Simulation summary

* HBr adsorbed on α-cristobalite SiO2(101) with 2.4 OSiMe3 and 2.4 OH per nm², coverage 0.61 per nm², intact: rev-vdW-DF2//r2SCAN+rVV10 (remark: not checked against measurements; one of several forms of this termination) Ead (negative values indicate attraction to the surface) -0.40 eV